First-principles data

Compound  Symmetry  System  Functional  Remark  Result
S_Si substitutional defect at the Σ5 (210)[001] symmetric tilt GB in NiSi2 (fluorite)  -  one solute atom per 1.30 nm²  DFT (r2SCAN)  not checked against measurements; the cut leaves faces that lie above the crystal's plain ones  Rice-Wang strengthening energy per solute atom (positive = strengthening, negative = embrittling), solute in its most stable site on either fracture surface -1.70 eV; work of separation with solute minus that without, per area (solute at the most stable site of either fracture surface) -0.21 J/m2; segregation energy at the free surface for the solute in its preferred site on either fracture surface, zero at a substitutional site in bulk NiSi2 (negative = segregates) -2.81 eV
gas-phase DEA reaction MoI5 + e⁻ → MoI4 + I⁻  -  -  ωB97M-V//ωB97X-D3(BJ)  not checked against measurements  thermochemical threshold Eth(0 K) -2.56 eV
H2S adsorbate on a bare β-Mo2N(001) slab  -  coverage 0.69 per nm², intact  rev-vdW-DF2  the same calculation in r2SCAN+rVV10 missed its lab check; the surface is metastable, as it has a lower form; at best metastable, as a reacted form is lower in r2SCAN+rVV10; a bond of the surface opens  Ead (negative values indicate attraction to the surface) -0.89 eV
wurtzite Al0.75Sc0.25N:Mg (12.5% of cation sites) with compensating N vacancies (4.17% of N sites)  -  stress-free, one quasi-random Al30Sc12Mg6N46 cell  HSE06 on r2SCAN+rVV10 geometries  this method missed its lab check  calculated band gap (counting any defect levels) 2.37 eV
clean Ge(001)-(2×1)  -  reaction BH3(g) → BH2* + H* (dissociative adsorption; BH2 goes to the B atom and H to the Ge atom) at the two atoms of one dimer (bare Ge and bare B), 2.56 nm² cell  r2SCAN+rVV10  -  product-state bond length of the newly formed B–B bond 1.65 Å; H-Ge bond length of the newly formed bond in the product 1.55 Å
isolated system of one neutral scandium atom and one neutral arsenic atom  -  lowest electronic state found, relative to the separate atoms  scalar-relativistic MP2  not checked against measurements  energy relative to the separated atoms at R = 1.2 Å 46.48 eV; energy relative to the separated atoms at R = 1.4 Å 19.63 eV; energy relative to the separated atoms at R = 1.5 Å 12.38 eV; energy relative to the separated atoms at R = 1.6 Å 7.476 eV; energy relative to the separated atoms at R = 1.8 Å 1.085 eV; energy relative to the separated atoms at R = 2 Å -1.630 eV
tetragonal pentamolybdenum trisilicide (Mo5Si3)  I4/mcm  (101) facet, outer planes as cut: Mo/Mo/Si/Mo at depths of 0.0/0.7/1.1/1.3 Å, axes: 9.7 × 9.7 × 4.9 Å  optB88-vdW//rev-vdW-DF2  not checked against measurements  electron work function 4.47 eV
hydroxylated m-ZrO2(-111) with 4.5 bridging OH/nm²  -  reaction O-H* + MoO2Cl2 → O-MoO2Cl* + HCl at a full inhibitor layer of bis(dimethylamino)dimethylsilane (bound by SiMe2(NMe2)2 + H* → SiC4H12N* + C2H7N; 2.3 per nm²), 1.33 nm² cell  HSE06-D3(BJ)//r2SCAN+rVV10  not checked against measurements; other bonds change too; the reference layer relaxed to a lower form  E(separated products) − E(separated reactants) 0.62 eV
Mo (110), bare  -  Mo(CO)6 adsorbed on a full inhibitor layer of butanethiol (bound by BuSH → C4H9S* + ½ H2; 5.9 per nm²), less one molecule per cell,, 1.54 nm² cell, gas at 10 Pa  transition-state theory on r2SCAN+rVV10  not checked against measurements; with estimated vibrations  log10 of the equilibrium fractional coverage by the intact molecule at 250 °C, ignoring reactions -8.4
gaseous SiF2(NEtMe)  -  name: (ethylmethylamido)difluorosilicon  binary-encounter-Bethe (BEB) theory on Hartree-Fock orbitals with an ωB97M-V threshold  not checked against measurements  electron-impact total ionization cross section (TICS) at 10 eV 0.196 Å²; electron-impact total ionization cross section (TICS) at 12 eV 0.514 Å²; electron-impact total ionization cross section (TICS) at 15 eV 1.25 Å²; electron-impact total ionization cross section (TICS) at 20 eV 3.60 Å²; electron-impact total ionization cross section (TICS) at 30 eV 8.09 Å²; electron-impact total ionization cross section (TICS) at 50 eV 12.4 Å²
gaseous WFCl4⁻  -  triplet, anion of: tetrachlorofluorotungsten  ωB97X-D3(BJ)  -  largest Cl–W–F bond angle 121 deg
reaction La(OH)3(g) + e⁻ → La(OH)2⁺(g) + OH(g) + 2e⁻  -  -  PBE0-D3(BJ)//ωB97X-D3(BJ)  not checked against measurements  thermochemical threshold Eth(0 K) 9.97 eV
wurtzite aluminum nitride  P63mc  rhenium replacing aluminum, in its lowest form at each charge  hybrid DFT (HSE06)  not checked against measurements  transition level ε(+2/+1) measured from the VBM 2.31 eV; pressure coefficient of the energy separation from the VBM up to the (+2/+1) level -6 meV/GPa; pressure coefficient of the (+2/+1) transition level relative to the conduction band, as depth below the CBM 50 meV/GPa
bare TiN(100) versus amorphous SiO2 with 4.1 OH per nm²  -  initial uptake of MoCl5 after the inhibitor ethanol (100 Pa; a full layer wherever it stays), precursor at 10 Pa  transition-state theory on rev-vdW-DF2//r2SCAN+rVV10 (no better than guessing on published processes)  this method missed its lab check on sticking probabilities; first steps on ideal surfaces, not a film's selectivity; one patch of a glass that a learned potential made; the limits are for a further step that takes 1 s or no time; the slab has a lower form; this approach missed its lab check on selectivity; uptake on TiN(100) is rough  lower bound on log₁₀(r_TiN(100)/r_SiO2) at 250 °C -7.6; lower bound on log₁₀(r_TiN(100)/r_SiO2) at 400 °C -9.1; upper bound on log10(r_TiN(100)/r_SiO2) at 250 °C -5.0; upper bound on log10(r_TiN(100)/r_SiO2) at 400 °C -4.3
thermal ALD of TiAl on Al-terminated γ-TiAl(110) from Ti(N(CH3)2)2Cl2, then AlH3(N(CH3)3)  -  doses: 10 Pa for 2 s then 100 Pa for 10 s, with 5 s purges  a mean-field microkinetic model on optB88-vdW//rev-vdW-DF2 (worse than guessing on published processes)  this model missed its lab check; growth from the precursor alone may be false; the model has no sink for the precursor's carbon, so any that stays limits growth; some by-products' volatility is assumed; saturation is unsure, as dense layers rebuild the surface; no growth of TiAl, with solid TiN favoured; that may be false, as this functional puts deposition too far uphill; the co-reactant alone keeps depositing its own metal; not yet steady; a gap in growth may be false, as a full layer can jam in the model  net GPC (Al, 300 °C) 0.032 atoms/nm²; net GPC (Ti, 300 °C) 0.025 atoms/nm²; net GPC (Al, 400 °C) 0.71 atoms/nm²; net GPC (Ti, 400 °C) 0.0071 atoms/nm²
MoF6* + SiCl3* → MoF5* + SiCl3F* step on the (112) surface of tetragonal MoSi2 with Si termination  -  -  harmonic transition-state theory on optB88-vdW//rev-vdW-DF2  the same calculation in rev-vdW-DF2 missed its lab check on barriers; the path may rise further; only an estimate, as no saddle converged; further bonds break past the saddle  log10 of the forward rate coefficient in s⁻¹ per surface site at 200 °C, for unit coverages of the reactants 4.1; log10 of the forward rate coefficient in s⁻¹ per surface site at 300 °C, for unit coverages of the reactants 5.3; log10 of the forward rate coefficient in s⁻¹ per surface site at 400 °C, for unit coverages of the reactants 6.1; 300 °C reverse rate constant per site at unit coverages, log10(k/s⁻¹) 6.8
gaseous TiCpF  -  name: (cyclopentadienyl)fluorotitanium  binary-encounter-Bethe (BEB) theory on Hartree-Fock orbitals with an ωB97M-V threshold  not checked against measurements; Hartree-Fock's electronic state may differ from DFT's  peak electron-impact total ionization cross section (TICS) 14.7 Å²; peak position of the electron-impact ionization cross section 81 eV
SiMe2(NMe2)2 adsorbed on bare Ru(0001)  -  coverage 0.99 per nm², intact  r2SCAN+rVV10  -  distortion energy of the surface on adsorption 0.17 eV; adsorbate deformation energy 0.74 eV; E_int between the deformed adsorbate and surface -2.98 eV; ΔEc,nl on adsorption (nonlocal dispersion term) -1.06 eV
gaseous OtBu  -  name: tert-butoxyl radical  binary-encounter-Bethe (BEB) theory on Hartree-Fock orbitals with an ωB97M-V threshold  not checked against measurements  peak position of the electron-impact ionization cross section 82 eV
interstitial N2 in amorphous In-Ga-O (In:Ga = 3:1)  -  at a site beside a void where it rests at charge 0 as an N2 molecule, with N bonded to no metal, and N bonded to no metal, Fermi level at the conduction band minimum, against N2 gas  HSE06 (relaxed in HSE06)  a learned potential made the glass; not checked against measurements; without dispersion; one site in one model  formation energy at charge 0 1.52 eV
boron substituting for aluminum at the 180-degree domain wall on (21-30) in wurtzite AlN  -  an IDB* with a kink every 2½ cells, whose step moves those kinks, at -2% biaxial strain across the polar axis, charge 0, one defect per 81 Å² of wall  HSE06 on r2SCAN+rVV10 geometries  not checked against measurements  domain-wall step barrier through the defect, easier direction 0.877 eV; energy barrier for the DW to step through the point defect, hard direction of motion 0.882 eV; maximum cumulative energy rise as the domain wall passes the defect, easier direction 1.545 eV; highest overall energy barrier for domain-wall motion past the defect in the harder direction 1.545 eV; DW migration barrier, defect-free, same wall area 1.235 eV
oxygen vacancy (V_O) close to the interface between amorphous HfO2 and amorphous InGaZnO4  -  6.7 Å into the amorphous InGaZnO4 from interface 2, total charge 0, reaction: the O vacancy + H2 → 2 H on its cations  r2SCAN+rVV10  one path at one site in one model; may include a change elsewhere in the stack; the products have a lower arrangement; not checked against measurements  EFS relative to neutral site + H2(g) 0.21 eV
reaction Al(CH3CH(CH2)CH3)(Cp)* → Al(CH3CH(CH2)CH3)* + (Cp)* on Al-terminated Al3Ti(110)  -  -  optB88-vdW//rev-vdW-DF2  the same calculation in rev-vdW-DF2 missed its lab check; the saddle has no imaginary mode on a rigid slab  activation energy from the adsorbed reactant 0.21 eV
(101) surface of α-cristobalite SiO2 with a single-silanol density of 4.9 nm⁻²  -  C atom (in C3H7ClSi; bonded to 2 H, C and Si) of the adsorbed product of the step O-Si(nPr)Cl2* + H → O-Si(nPr)Cl* + HCl (earlier: Si(nPr)Cl3 binds at O-H and loses Cl as HCl), coverage 0.61 per nm²  HSE06 ΔSCF on r2SCAN+rVV10 geometries  its lab check passed, but had no case like this; the product may have lower forms  EB(C 1s) (adsorbate-free surface E_vac = 0, calibrated to one experimental line) 290.00 eV